Simulation summary

WS₂, atomically thin sheet by GGA-PBEsol -> ionization potential 5.7 eV
zinc-blende SiGe (F-43m), (110) surface, 5.9 Å film, hydrogen-capped by HSE06@PBE -> ionization potential 5.1 eV
YNbO4 (P21), (100) surface, 15.3 Å film by GGA-PBEsol -> ionization potential 6.8 eV
GeAsSe, neutral arsenic antisite on the germanium site (site 1 of 2) in a sheet, calculated in a cell of 24 atoms by HSE -> ionization potential 4.6 eV